Simulation summary

EAM (force field) predicts that tetragonal Pt-Ag compound PtAg$_2$ (I4/mmm) has a mean atomic volume of 15.9 Å³ per atom. HSE gives Mg3Au2Ag (P4/mmm) a mean atomic volume of 17.9 Å³ per atom.